Relaxed structures from a DFT study of an adlayer of iPr-dad on Ni/Si-terminated NiSi(010) (axes b < a < c)

They can include metastable forms and reference structures, such as a clean host or a free molecule. Learned potentials proposed many of the starting structures, and made any amorphous part.

A slab (C32H64N8Ni60Si60), relaxed in rev-vdW-DF2 with the first 48 atoms held:
224
Lattice="15.2252 0 0 -4.7476 11.3801 0 0 0 27.5" pbc="T T F"
Ni 6.304 1.151 6
Ni 13.917 1.151 6
Ni 0.941 2.584 6
Ni 8.554 2.584 6
Si 3.21 2.788 6
Si 10.822 2.788 6
Si -1.292 3.429 6
Si 6.32 3.429 6
Ni 2.184 4.944 6
Ni 9.797 4.944 6
Ni 4.434 6.378 6
Ni 12.046 6.378 6
Si -0.91 6.582 6
Si 6.702 6.582 6
Si 2.2 7.222 6
Si 9.813 7.222 6
Ni -1.936 8.738 6
Ni 5.677 8.738 6
Ni 0.314 10.171 6
Ni 7.926 10.171 6
Si 2.582 10.375 6
Si 10.195 10.375 6
Si -1.92 11.015 6
Si 5.693 11.015 6
Si 4.785 0.365 7.682
Si 12.397 0.365 7.682
Si 0.283 1.005 7.682
Si 7.895 1.005 7.682
Ni 2.552 1.209 7.682
Ni 10.164 1.209 7.682
Ni 4.801 2.643 7.682
Ni 12.414 2.643 7.682
Si 0.665 4.158 7.682
Si 8.277 4.158 7.682
Si 3.775 4.798 7.682
Si 11.388 4.798 7.682
Ni -1.569 5.003 7.682
Ni 6.044 5.003 7.682
Ni 0.681 6.436 7.682
Ni 8.294 6.436 7.682
Si 4.157 7.952 7.682
Si 11.77 7.952 7.682
Si -0.345 8.592 7.682
Si 7.268 8.592 7.682
Ni 1.924 8.796 7.682
Ni 9.537 8.796 7.682
Ni -3.439 10.229 7.682
Ni 4.174 10.229 7.682
Si 10.774 2.791 9.314
Si -1.244 3.421 9.315
Ni 2.185 4.931 9.335
Ni 12.054 6.385 9.314
Si -0.914 6.588 9.322
Si 6.668 6.588 9.336
Si 2.208 7.212 9.348
Ni 6.303 1.145 9.413
Ni 13.926 1.133 9.352
Ni 0.951 2.567 9.387
Ni 8.523 2.57 9.382
Si 3.231 2.766 9.386
Si 6.264 3.419 9.377
Ni 9.781 4.951 9.36
Ni 4.423 6.364 9.397
Si 9.819 7.257 9.372
Ni -1.949 8.722 9.372
Ni 5.66 8.741 9.353
Ni 7.9 10.149 9.388
Ni 0.313 10.187 9.394
Si 10.167 10.343 9.357
Si 2.6 10.381 9.372
Si -1.926 11.005 9.351
Si 5.666 11.02 9.369
Ni 12.442 2.646 10.887
Si 11.518 4.806 10.902
Si 12.36 0.397 10.98
Si 0.307 0.925 11.034
Si 0.657 4.177 11.006
Si 8.159 4.199 10.965
Si 3.748 4.754 11.039
Ni -1.512 5.023 11.022
Ni 0.661 6.42 11.012
Ni 8.278 6.48 10.96
Si 11.693 7.908 11.046
Si 4.164 8.023 11.036
Si -0.283 8.534 10.963
Ni 1.952 8.798 11.02
Ni -3.453 10.206 11.019
Si 4.748 0.424 11.053
Si 7.94 0.974 11.068
Ni 2.539 1.194 11.065
Ni 10.2 1.217 11.092
Ni 6.014 4.963 11.102
Si 7.255 8.559 11.066
Ni 4.178 10.272 11.121
Ni 4.769 2.669 11.173
Ni 9.559 8.771 11.168
Ni 9.83 4.899 12.232
Ni -1.907 8.562 12.414
Ni 0.275 10.131 12.441
Ni 13.877 1.109 12.472
Ni 0.766 2.588 12.53
Ni 8.589 2.631 12.48
Ni 4.355 6.362 12.482
Ni 7.922 10.179 12.455
Ni 6.326 1.052 12.572
Si 10.918 2.96 12.559
Si 13.793 3.394 12.633
Ni 2.124 4.919 12.56
Si 6.595 6.617 12.589
Si 2.241 7.155 12.562
Si -1.903 10.82 12.609
Si 3.013 2.836 12.684
Ni 11.94 6.337 12.686
Si -0.928 6.529 12.733
Ni 5.642 8.704 12.7
Si 5.769 11.017 12.715
Si 6.404 3.356 12.797
Si 9.716 7.108 12.775
Si 2.537 10.279 12.787
Si 10.197 10.454 12.757
H 8.171 5.035 13.432
N 12.346 3.62 13.969
C 7.752 5.859 14.077
C 11.899 4.97 14.233
N -2.567 10.703 14.226
N 8.792 6.829 14.325
N 3.029 9.425 14.321
H 13.588 1.147 14.373
H 8.455 1.96 14.442
N -1.018 5.84 14.387
C -3.971 10.345 14.445
N 5.446 11.046 14.438
N 6.23 4.086 14.539
C -2.432 6.011 14.543
C 4.295 8.877 14.54
C 5.481 9.615 14.568
H 11.841 1.056 14.743
H 1.555 4.959 14.686
H 10.895 5.016 14.66
H 11.166 9.28 14.74
H 1.073 8.879 14.836
H 10.134 2.334 14.927
H 4.811 2.633 14.938
H -0.63 10.649 14.862
C 6.876 5.182 14.97
H 4.327 7.867 14.962
H 6.358 9.155 15.027
C 12.795 1.46 15.095
H -2.808 6.844 15.149
C 9.22 1.82 15.238
H 3.782 4.927 15.154
C 12.777 2.957 15.272
H 0.36 0.886 15.435
H 13.815 3.315 15.414
H 0.359 7.005 15.448
C 1.998 9.181 15.374
C -1.621 10.654 15.36
C 9.442 0.346 15.504
C 5.31 3.433 15.512
H -1.558 8.508 15.458
H 1.465 11.296 15.519
H 3.7 11.269 15.527
C 0.933 4.948 15.601
C -0.137 6.027 15.564
H 10.16 7.713 15.577
C -4.498 11.172 15.576
H 2.977 1.425 15.66
H 0.486 3.944 15.666
C 9.179 7.216 15.686
H 8.207 9.161 15.708
H 2.589 7.116 15.851
H 13.042 0.951 16.034
C 4.244 4.405 16.005
H 6.663 5.526 15.986
H 8.838 2.323 16.139
H 9.643 5.102 16.127
C -1.752 9.35 16.14
C 1.665 10.44 16.183
C 3.094 0.512 16.265
H 6.729 1.994 16.329
C 8.226 8.239 16.306
H 7.207 7.822 16.377
C 2.391 8.073 16.352
H 10.96 3.031 16.524
C 11.999 3.372 16.524
H 3.461 3.849 16.542
H 1.594 5.097 16.467
H -2.758 9.24 16.577
N 10.305 10.621 16.647
C 6.071 2.799 16.676
H 12.005 4.456 16.68
H 4.66 5.152 16.701
C 9.357 6.024 16.65
H 4.035 0.583 16.831
H 0.767 10.254 16.788
C 10.084 0.088 16.875
C -0.865 6.032 16.911
H 3.285 8.361 16.93
H 2.476 10.698 16.879
H 2.275 0.465 16.991
H 11.067 0.569 16.97
H -0.458 2.053 17.002
H -1.69 6.753 16.968
H -1.025 9.305 16.966
H 5.468 10.389 17.049
H 1.569 7.924 17.067
H 6.682 3.548 17.206
H -1.252 5.034 17.156
H 8.438 5.813 17.218
H 8.561 8.508 17.319
H 5.358 2.376 17.398
H 12.495 2.908 17.39
H 10.141 6.257 17.387
H 9.431 0.48 17.672
H -0.139 6.3 17.694
C 14.623 0.007 17.82
H 8.767 11.332 17.822
C -0.191 1.482 17.901
H 0.894 1.584 18.05
H -0.69 1.958 18.759
H 10.033 9.584 19.028
H -3.761 10.638 19.101
C 10.363 10.631 19.061
H 9.982 11.096 19.982

A slab (C40H80N10Ni60Si60), relaxed in rev-vdW-DF2 with the first 48 atoms held:
250
Lattice="15.2252 0 0 -4.7476 11.3801 0 0 0 27.5" pbc="T T F"
Ni 6.304 1.151 6
Ni 13.917 1.151 6
Ni 0.941 2.584 6
Ni 8.554 2.584 6
Si 3.21 2.788 6
Si 10.822 2.788 6
Si -1.292 3.429 6
Si 6.32 3.429 6
Ni 2.184 4.944 6
Ni 9.797 4.944 6
Ni 4.434 6.378 6
Ni 12.046 6.378 6
Si -0.91 6.582 6
Si 6.702 6.582 6
Si 2.2 7.222 6
Si 9.813 7.222 6
Ni -1.936 8.738 6
Ni 5.677 8.738 6
Ni 0.314 10.171 6
Ni 7.926 10.171 6
Si 2.582 10.375 6
Si 10.195 10.375 6
Si -1.92 11.015 6
Si 5.693 11.015 6
Si 4.785 0.365 7.682
Si 12.397 0.365 7.682
Si 0.283 1.005 7.682
Si 7.895 1.005 7.682
Ni 2.552 1.209 7.682
Ni 10.164 1.209 7.682
Ni 4.801 2.643 7.682
Ni 12.414 2.643 7.682
Si 0.665 4.158 7.682
Si 8.277 4.158 7.682
Si 3.775 4.798 7.682
Si 11.388 4.798 7.682
Ni -1.569 5.003 7.682
Ni 6.044 5.003 7.682
Ni 0.681 6.436 7.682
Ni 8.294 6.436 7.682
Si 4.157 7.952 7.682
Si 11.77 7.952 7.682
Si -0.345 8.592 7.682
Si 7.268 8.592 7.682
Ni 1.924 8.796 7.682
Ni 9.537 8.796 7.682
Ni -3.439 10.229 7.682
Ni 4.174 10.229 7.682
Si 10.763 2.82 9.288
Si -1.233 3.408 9.288
Ni 12.03 6.384 9.321
Si -0.951 6.614 9.289
Si 2.224 7.193 9.331
Ni 5.67 8.733 9.33
Si 2.572 10.404 9.343
Si 5.676 11.014 9.347
Ni 13.943 1.126 9.36
Ni 6.296 1.169 9.379
Ni 0.968 2.551 9.397
Ni 8.521 2.593 9.37
Si 3.24 2.74 9.402
Si 6.28 3.456 9.398
Ni 2.203 4.909 9.39
Ni 9.763 4.954 9.38
Ni 4.449 6.361 9.383
Si 6.707 6.55 9.379
Si 9.787 7.24 9.392
Ni -1.964 8.74 9.361
Ni 7.907 10.139 9.38
Ni 0.294 10.183 9.385
Si 10.168 10.336 9.358
Si -1.924 11.05 9.389
Ni 12.435 2.668 10.841
Si 12.339 0.417 10.938
Si 11.463 4.837 10.944
Ni 0.63 6.421 10.931
Si 4.778 0.401 11.047
Si 7.943 1.009 11.021
Ni 10.191 1.252 11.035
Si 0.599 4.157 10.988
Si 8.195 4.163 11.049
Si 3.846 4.744 11.033
Ni -1.548 5.013 10.967
Si 4.16 8.036 10.991
Si -0.335 8.536 10.982
Si 7.25 8.516 11.039
Ni 1.922 8.807 10.963
Ni -3.43 10.191 10.987
Si 0.387 0.936 11.05
Ni 4.819 2.648 11.141
Ni 8.268 6.451 11.091
Si 11.71 7.893 11.082
Ni 4.152 10.286 11.056
Ni 2.614 1.211 11.23
Ni 6.08 4.977 11.196
Ni 9.552 8.73 11.165
Ni 13.893 1.121 12.38
Ni 2.123 4.923 12.387
Ni 9.81 4.885 12.367
Si 2.241 7.138 12.434
Ni 7.874 10.179 12.38
Ni 6.371 0.943 12.538
Si 10.932 2.951 12.532
Ni 4.401 6.409 12.459
Ni -1.927 8.564 12.516
Ni 0.279 10.104 12.463
Ni 0.88 2.612 12.557
Ni 8.582 2.584 12.563
Si -1.355 3.382 12.579
Ni 5.627 8.756 12.622
Si 5.714 11.056 12.627
Ni 11.979 6.307 12.722
Si -0.905 6.514 12.667
Si 10.143 10.435 12.654
Si -1.908 10.804 12.669
Si 6.364 3.233 12.797
Si 6.653 6.689 12.773
Si 9.74 7.089 12.838
Si 2.579 10.2 12.778
Si 3.233 2.947 12.853
N 12.411 3.531 13.885
H 13.473 0.945 14.194
C 12.019 4.878 14.22
N -0.861 5.648 14.244
N -2.696 10.196 14.161
H 8.443 1.935 14.334
N 3.145 9.388 14.29
N 5.387 11.083 14.335
N 4.072 3.152 14.422
C 4.432 8.84 14.416
C -4.151 10.285 14.375
H 11.723 1.018 14.533
C -2.251 5.859 14.518
C 7.581 6.487 14.505
N 8.966 6.985 14.453
C 5.566 9.67 14.469
C 5.516 3.419 14.571
H 7.578 5.383 14.617
H 3.161 5.753 14.613
H 11.057 4.923 14.718
H 10.142 2.322 14.84
H 10.72 9.334 14.811
C 12.701 1.31 14.916
H 5.681 4.447 14.936
H 1.061 5.887 14.892
H 4.494 7.841 14.855
H 6.499 9.319 14.914
H 0.793 10.558 14.861
H 0.469 1.042 15.023
H 1.62 8.13 15.033
H -0.953 9.579 15.023
C 9.214 1.827 15.137
C 12.831 2.786 15.147
H 3.883 0.623 15.174
H 13.899 3.021 15.246
H 2.205 3.503 15.192
H -2.521 6.673 15.195
H 6.144 1.417 15.294
C 0.259 -0.001 15.36
C 9.441 0.368 15.439
C 0.08 5.753 15.373
H 10.794 6.803 15.37
C 2.22 8.992 15.388
C -1.863 10.079 15.385
C 3.234 3.753 15.498
H 3.706 11.266 15.536
C 6.124 2.487 15.593
H 9.495 4.561 15.557
C 3.383 5.269 15.577
H 0.377 3.607 15.701
C 9.745 6.748 15.698
C 6.914 7.042 15.737
H -0.37 7.857 15.702
C 1.302 10.139 15.744
H 12.889 0.729 15.823
C 3.266 0.075 15.903
H 4.41 5.528 15.868
H 8.808 2.366 15.995
H 7.161 8.093 15.961
H 2.373 0.681 16.082
H -2.792 8.242 16.093
H 1.882 10.944 16.214
C 0.137 4.516 16.266
C 9.466 5.366 16.307
H 2.708 5.676 16.345
C -0.214 6.941 16.282
H 11.072 3.077 16.44
C 12.153 3.245 16.437
N 6.259 6.301 16.54
H 9.559 8.826 16.453
C -2.475 9.217 16.483
H 0.554 9.803 16.473
N 10.296 11.096 16.524
H 12.328 4.309 16.642
H 3.533 7.69 16.602
N 6.544 2.892 16.73
C 2.942 8.604 16.681
C 10.191 0.185 16.771
H -0.811 4.377 16.803
H 8.471 5.323 16.77
C 9.596 7.792 16.818
H 6.041 10.647 16.76
H 3.817 0 16.852
H 3.622 2.14 16.947
C 3.469 3.219 16.916
H -1.113 6.753 16.889
H -3.343 9.691 16.949
H 10.867 1.021 16.978
H 0.913 4.66 17.031
H 0.62 7.097 16.98
H 3.598 9.424 17.009
H -0.576 1.732 17.083
H 10.209 5.157 17.09
H 7.442 1.022 17.202
H 12.584 2.67 17.269
H -1.716 9.042 17.261
H 4.349 3.697 17.365
H 8.709 7.6 17.431
H 5.647 8.892 17.446
C 14.821 0.737 17.544
H 2.595 3.462 17.541
H 10.468 7.713 17.489
H 2.193 8.45 17.473
H 9.484 0.116 17.612
C 7.052 1.926 17.71
H 12.72 0.146 17.776
H 4.695 6.577 17.846
C 5.786 6.757 17.848
H 1.701 1.228 17.934
H 8.984 2.959 17.9
H 5.144 0.936 18.112
C 6.026 8.217 18.22
C 13.613 0.322 18.387
H 7.093 8.436 18.377
C 0.821 0.843 18.461
C 8.182 2.554 18.533
H 6.179 4.771 18.604
C 5.93 1.479 18.653
C 6.371 5.809 18.9
H 9.095 10.761 18.912
H -3.679 11.235 18.878
H 7.461 5.946 18.983
H 13.376 1.09 19.139
H 5.469 2.347 19.148
H 7.794 3.381 19.144
H 8.623 1.804 19.206
H 5.497 8.452 19.157
H 0.599 1.524 19.296
H 6.338 0.814 19.43
H 5.922 6.005 19.886

A slab (C40H80N10Ni60Si60), relaxed in rev-vdW-DF2 with the first 48 atoms held:
250
Lattice="15.2252 0 0 -4.7476 11.3801 0 0 0 27.5" pbc="T T F"
Ni 6.304 1.151 6
Ni 13.917 1.151 6
Ni 0.941 2.584 6
Ni 8.554 2.584 6
Si 3.21 2.788 6
Si 10.822 2.788 6
Si -1.292 3.429 6
Si 6.32 3.429 6
Ni 2.184 4.944 6
Ni 9.797 4.944 6
Ni 4.434 6.378 6
Ni 12.046 6.378 6
Si -0.91 6.582 6
Si 6.702 6.582 6
Si 2.2 7.222 6
Si 9.813 7.222 6
Ni -1.936 8.738 6
Ni 5.677 8.738 6
Ni 0.314 10.171 6
Ni 7.926 10.171 6
Si 2.582 10.375 6
Si 10.195 10.375 6
Si -1.92 11.015 6
Si 5.693 11.015 6
Si 4.785 0.365 7.682
Si 12.397 0.365 7.682
Si 0.283 1.005 7.682
Si 7.895 1.005 7.682
Ni 2.552 1.209 7.682
Ni 10.164 1.209 7.682
Ni 4.801 2.643 7.682
Ni 12.414 2.643 7.682
Si 0.665 4.158 7.682
Si 8.277 4.158 7.682
Si 3.775 4.798 7.682
Si 11.388 4.798 7.682
Ni -1.569 5.003 7.682
Ni 6.044 5.003 7.682
Ni 0.681 6.436 7.682
Ni 8.294 6.436 7.682
Si 4.157 7.952 7.682
Si 11.77 7.952 7.682
Si -0.345 8.592 7.682
Si 7.268 8.592 7.682
Ni 1.924 8.796 7.682
Ni 9.537 8.796 7.682
Ni -3.439 10.229 7.682
Ni 4.174 10.229 7.682
Si 10.763 2.82 9.288
Si -1.233 3.408 9.288
Ni 12.029 6.384 9.321
Si -0.951 6.615 9.289
Si 2.224 7.194 9.331
Ni 5.669 8.733 9.33
Si 2.571 10.405 9.343
Si 5.675 11.014 9.347
Ni 13.943 1.126 9.36
Ni 6.295 1.169 9.379
Ni 0.967 2.551 9.397
Ni 8.52 2.594 9.37
Si 3.239 2.74 9.402
Si 6.28 3.456 9.398
Ni 2.203 4.91 9.39
Ni 9.762 4.955 9.38
Ni 4.449 6.361 9.383
Si 6.706 6.55 9.379
Si 9.787 7.24 9.392
Ni -1.965 8.74 9.362
Ni 7.906 10.139 9.38
Ni 0.293 10.183 9.385
Si 10.168 10.336 9.358
Si -1.925 11.05 9.389
Ni 12.434 2.668 10.841
Si 12.338 0.417 10.938
Si 11.463 4.837 10.944
Ni 0.629 6.422 10.931
Si 4.776 0.403 11.046
Si 7.942 1.009 11.021
Ni 10.19 1.252 11.036
Si 0.599 4.157 10.988
Si 8.194 4.164 11.048
Si 3.845 4.745 11.033
Ni -1.549 5.013 10.967
Si 4.16 8.037 10.991
Si -0.335 8.536 10.981
Si 7.247 8.517 11.04
Ni 1.921 8.808 10.963
Ni -3.432 10.192 10.986
Si 0.386 0.936 11.05
Ni 4.817 2.648 11.141
Ni 8.267 6.452 11.091
Si 11.708 7.893 11.082
Ni 4.152 10.287 11.056
Ni 2.612 1.212 11.23
Ni 6.078 4.978 11.196
Ni 9.55 8.731 11.166
Ni 13.891 1.121 12.38
Ni 2.122 4.924 12.387
Ni 9.808 4.885 12.366
Si 2.24 7.138 12.434
Ni 7.872 10.179 12.382
Ni 6.369 0.945 12.537
Si 10.93 2.952 12.532
Ni 4.4 6.409 12.459
Ni -1.928 8.564 12.514
Ni 0.276 10.105 12.462
Ni 0.879 2.613 12.557
Ni 8.581 2.585 12.563
Si -1.357 3.382 12.579
Ni 5.625 8.757 12.625
Si 5.712 11.056 12.629
Ni 11.978 6.308 12.722
Si -0.907 6.514 12.667
Si 10.141 10.436 12.654
Si -1.91 10.804 12.669
Si 6.362 3.235 12.797
Si 6.651 6.69 12.773
Si 9.739 7.089 12.839
Si 2.577 10.203 12.777
Si 3.231 2.948 12.853
N 12.409 3.531 13.885
H 13.468 0.943 14.194
C 12.017 4.878 14.22
N -0.863 5.649 14.244
N -2.698 10.197 14.162
H 8.438 1.938 14.331
N 3.14 9.391 14.291
N 5.381 11.086 14.336
N 4.07 3.155 14.422
C 4.426 8.843 14.419
C -4.154 10.285 14.374
H 11.717 1.021 14.532
C -2.253 5.859 14.519
C 7.579 6.488 14.506
N 8.965 6.984 14.453
C 5.56 9.673 14.472
C 5.514 3.423 14.571
H 7.575 5.383 14.619
H 3.162 5.757 14.615
H 11.055 4.922 14.717
H 10.138 2.325 14.841
H 10.718 9.333 14.81
C 12.696 1.31 14.915
H 5.678 4.451 14.935
H 1.059 5.889 14.893
H 4.488 7.844 14.858
H 6.493 9.323 14.918
H 0.792 10.572 14.863
H 0.466 1.041 15.021
H 1.607 8.142 15.031
H -0.954 9.583 15.023
C 9.208 1.831 15.135
C 12.829 2.786 15.147
H 3.876 0.628 15.176
H 13.897 3.019 15.245
H 2.202 3.508 15.188
H -2.523 6.674 15.195
H 6.145 1.422 15.297
C 0.256 -0.001 15.359
C 9.434 0.372 15.438
C 0.077 5.754 15.374
H 10.793 6.801 15.372
C 2.212 8.999 15.388
C -1.865 10.081 15.386
C 3.231 3.756 15.498
H 3.699 11.271 15.535
C 6.121 2.493 15.595
H 9.492 4.559 15.557
C 3.381 5.271 15.579
H 0.374 3.606 15.698
C 9.743 6.745 15.699
C 6.913 7.046 15.736
H -0.373 7.857 15.707
C 1.299 10.15 15.746
H 12.882 0.729 15.823
C 3.261 0.078 15.905
H 4.408 5.529 15.873
H 8.801 2.37 15.993
H 7.161 8.097 15.959
H 2.365 0.68 16.084
H -2.793 8.242 16.093
H 1.882 10.952 16.217
C 0.134 4.515 16.265
C 9.463 5.364 16.308
H 2.705 5.678 16.346
C -0.218 6.94 16.285
H 11.07 3.079 16.439
C 12.151 3.245 16.436
N 6.256 6.307 16.54
H 9.557 8.823 16.455
C -2.476 9.217 16.483
H 0.549 9.815 16.474
N 10.291 11.096 16.522
H 12.327 4.309 16.642
H 3.517 7.689 16.601
N 6.537 2.9 16.732
C 2.93 8.606 16.681
C 10.181 0.191 16.772
H -0.815 4.375 16.801
H 8.468 5.322 16.77
C 9.595 7.789 16.819
H 6.034 10.654 16.763
H 3.811 0.004 16.854
H 3.61 2.141 16.947
C 3.461 3.22 16.916
H -1.116 6.75 16.89
H -3.346 9.691 16.949
H 10.855 1.029 16.981
H 0.91 4.658 17.03
H 0.616 7.094 16.984
H 3.59 9.422 17.01
H -0.582 1.733 17.079
H 10.206 5.154 17.091
H 7.433 1.029 17.209
H 12.581 2.669 17.269
H -1.717 9.043 17.261
H 4.342 3.694 17.367
H 8.707 7.597 17.432
H 5.643 8.901 17.433
C 14.814 0.738 17.541
H 2.587 3.466 17.54
H 10.466 7.709 17.491
H 2.179 8.455 17.471
H 9.473 0.12 17.611
C 7.046 1.935 17.715
H 12.713 0.141 17.769
H 4.69 6.59 17.843
C 5.782 6.77 17.846
H 1.692 1.233 17.935
H 8.984 2.958 17.899
H 5.136 0.953 18.123
C 6.021 8.231 18.211
C 13.604 0.324 18.382
H 7.089 8.451 18.367
C 0.812 0.845 18.46
C 8.178 2.564 18.533
H 6.17 4.787 18.613
C 5.924 1.494 18.661
C 6.363 5.827 18.904
H 9.087 10.767 18.914
H -3.687 11.237 18.877
H 7.453 5.963 18.99
H 13.361 1.096 19.128
H 7.795 3.399 19.136
H 5.493 8.472 19.146
H 8.614 1.817 19.214
H 5.468 2.365 19.156
H 0.587 1.524 19.296
H 6.332 0.83 19.438
H 5.912 6.028 19.888

A slab (C40H80N10Ni60Si60), relaxed in rev-vdW-DF2 with the first 48 atoms held:
250
Lattice="15.2252 0 0 -4.7476 11.3801 0 0 0 27.5" pbc="T T F"
Ni 6.304 1.151 6
Ni 13.917 1.151 6
Ni 0.941 2.584 6
Ni 8.554 2.584 6
Si 3.21 2.788 6
Si 10.822 2.788 6
Si -1.292 3.429 6
Si 6.32 3.429 6
Ni 2.184 4.944 6
Ni 9.797 4.944 6
Ni 4.434 6.378 6
Ni 12.046 6.378 6
Si -0.91 6.582 6
Si 6.702 6.582 6
Si 2.2 7.222 6
Si 9.813 7.222 6
Ni -1.936 8.738 6
Ni 5.677 8.738 6
Ni 0.314 10.171 6
Ni 7.926 10.171 6
Si 2.582 10.375 6
Si 10.195 10.375 6
Si -1.92 11.015 6
Si 5.693 11.015 6
Si 4.785 0.365 7.682
Si 12.397 0.365 7.682
Si 0.283 1.005 7.682
Si 7.895 1.005 7.682
Ni 2.552 1.209 7.682
Ni 10.164 1.209 7.682
Ni 4.801 2.643 7.682
Ni 12.414 2.643 7.682
Si 0.665 4.158 7.682
Si 8.277 4.158 7.682
Si 3.775 4.798 7.682
Si 11.388 4.798 7.682
Ni -1.569 5.003 7.682
Ni 6.044 5.003 7.682
Ni 0.681 6.436 7.682
Ni 8.294 6.436 7.682
Si 4.157 7.952 7.682
Si 11.77 7.952 7.682
Si -0.345 8.592 7.682
Si 7.268 8.592 7.682
Ni 1.924 8.796 7.682
Ni 9.537 8.796 7.682
Ni -3.439 10.229 7.682
Ni 4.174 10.229 7.682
Si 10.755 2.817 9.289
Si -1.239 3.4 9.286
Ni 12.023 6.384 9.312
Si -0.953 6.617 9.287
Si 2.234 7.196 9.329
Ni 5.676 8.738 9.342
Si 2.585 10.404 9.347
Ni 13.939 1.114 9.358
Ni 6.298 1.154 9.39
Ni 0.961 2.548 9.389
Ni 8.52 2.59 9.374
Si 3.227 2.742 9.386
Si 6.288 3.449 9.389
Ni 2.206 4.913 9.383
Ni 9.757 4.96 9.374
Ni 4.455 6.364 9.384
Si 6.712 6.561 9.383
Si 9.772 7.252 9.404
Ni -1.969 8.74 9.377
Ni 7.912 10.139 9.382
Ni 0.309 10.186 9.356
Si 10.187 10.316 9.389
Si -1.937 11.033 9.389
Si 5.681 11.019 9.355
Ni 12.418 2.667 10.833
Si 11.455 4.837 10.935
Ni 0.643 6.428 10.921
Si -0.285 8.563 10.945
Si 12.342 0.404 10.953
Si 0.376 0.93 11.03
Si 7.953 1.006 11.026
Si 0.592 4.171 10.967
Si 8.191 4.173 11.045
Si 3.849 4.739 11.028
Ni -1.554 5.023 10.951
Si 4.173 8.028 11.005
Ni 1.943 8.811 10.971
Si 4.734 0.363 11.061
Ni 10.198 1.241 11.069
Ni 4.814 2.629 11.085
Ni 8.266 6.463 11.101
Si 11.686 7.898 11.059
Si 7.248 8.541 11.074
Ni -3.435 10.188 11.068
Ni 4.17 10.283 11.067
Ni 2.597 1.186 11.193
Ni 6.076 4.984 11.179
Ni 9.548 8.74 11.213
Ni 13.889 1.133 12.367
Ni 2.12 4.916 12.371
Ni 9.805 4.891 12.363
Ni -1.896 8.556 12.412
Ni 7.91 10.198 12.437
Ni 6.343 0.96 12.495
Ni 0.855 2.614 12.511
Si 10.924 2.961 12.535
Ni 4.397 6.392 12.477
Si 2.244 7.123 12.453
Ni 0.25 10.09 12.523
Ni 8.561 2.594 12.564
Si -1.37 3.391 12.552
Si 3.192 2.893 12.749
Ni 11.985 6.333 12.695
Si -0.887 6.52 12.654
Ni 5.615 8.747 12.659
Si 2.564 10.249 12.743
Si 10.211 10.467 12.726
Si 5.733 11.039 12.677
Si 6.324 3.238 12.766
Si 6.649 6.684 12.771
Si -1.933 10.806 12.762
Si 9.748 7.081 12.879
N 12.419 3.598 13.862
H 13.467 1.046 14.223
C 12.015 4.937 14.18
N 3.982 3.025 14.326
N -0.873 5.727 14.259
N 3.067 9.457 14.279
N -4.251 10.566 14.319
H 8.444 1.933 14.356
C 4.32 8.851 14.44
N 5.389 11.05 14.391
H 11.699 1.171 14.475
C 5.401 3.379 14.508
C -2.27 5.931 14.501
C 7.561 6.426 14.499
N 8.971 6.855 14.497
H 0.195 9.64 14.457
C 5.488 9.625 14.518
C -2.832 10.935 14.512
H 7.501 5.32 14.569
H 11.048 4.946 14.666
H 8.198 10.537 14.653
H 2.016 0.602 14.852
C 12.669 1.428 14.905
H 10.118 2.326 14.915
H 2.058 3.407 14.935
H 5.506 4.414 14.875
H 3.274 5.593 14.928
H 4.314 7.848 14.888
H 1.038 5.983 14.964
H 6.377 9.217 14.996
C 12.829 2.889 15.132
H 8.881 8.978 15.11
H 6.143 1.41 15.188
C 9.192 1.812 15.178
H 13.897 3.12 15.232
H -2.565 6.748 15.171
H 1.866 8.005 15.193
H 1.132 10.983 15.199
C 0.875 9.921 15.3
C 3.058 3.475 15.409
H 9.349 4.344 15.358
C 0.038 5.853 15.412
H 10.765 6.491 15.447
H -2.559 8.937 15.393
C 2.125 9.074 15.357
C 8.809 10.029 15.416
C 9.412 0.35 15.469
C 6.014 2.462 15.53
H 3.666 11.264 15.539
C -2.381 10.014 15.621
C 10.214 10.593 15.589
H -0.179 1.415 15.669
C 9.708 6.467 15.738
C 6.875 6.974 15.717
H -0.512 7.945 15.691
H 12.772 0.875 15.837
H 0.367 3.718 15.815
C 3.322 4.923 15.806
H 8.756 2.322 16.042
H 7.179 7.995 15.993
H 4.322 5.015 16.242
C 9.308 5.061 16.191
H 0.28 9.815 16.211
C -0.101 0.549 16.339
C 0.061 4.633 16.333
C -0.302 7.052 16.288
H 10.707 9.863 16.253
H 3.131 1.518 16.41
C 12.156 3.314 16.436
N 6.107 6.267 16.445
H 8.262 10.079 16.373
H 11.107 3.011 16.492
H 12.218 4.394 16.623
H 8.284 5.038 16.591
H 2.598 5.265 16.558
C 3.052 2.586 16.654
N 6.314 2.829 16.713
C 10.108 0.153 16.82
H 0.891 0.584 16.809
H -0.921 4.486 16.798
H 10.031 8.376 16.791
H 3.764 8.834 16.811
C 2.732 9.198 16.766
N -2.093 10.416 16.799
H 11.036 0.733 16.898
H -1.184 6.833 16.909
H 9.98 4.729 16.992
H 0.528 7.263 16.976
C 9.658 7.37 16.984
H 5.604 10.476 16.974
H 14.376 0.643 17.143
H 7.306 0.996 17.088
H 2.717 10.239 17.119
H 2.113 2.736 17.212
H 0.77 4.812 17.155
H 12.693 2.802 17.251
H 3.88 2.851 17.32
H 8.663 7.435 17.434
H 4.451 6.908 17.482
H -2.351 8.44 17.527
H 2.136 8.601 17.474
H 6.154 8.857 17.54
H 9.444 0.461 17.64
C 6.82 1.821 17.649
C 5.526 6.758 17.699
H 10.326 6.916 17.735
H 4.944 0.713 17.789
C -2.139 9.461 17.909
H 8.672 2.923 18.06
H 0.038 9.239 18.106
H 5.253 4.688 18.314
C 6.086 8.055 18.283
H 10.961 9.836 18.337
C 5.67 1.207 18.448
C 7.834 2.46 18.599
C 5.624 5.632 18.732
H 7.089 7.899 18.708
C -0.844 9.447 18.721
C -3.289 9.873 18.84
H 5.141 1.979 19.029
H 6.678 5.478 19.014
H 5.433 8.41 19.094
H 6.069 0.462 19.154
H 7.343 3.245 19.192
H -0.697 10.419 19.212
H -3.127 10.899 19.202
H 8.242 1.708 19.291
H -0.904 8.673 19.501
H 5.057 5.889 19.64
H -3.327 9.197 19.708
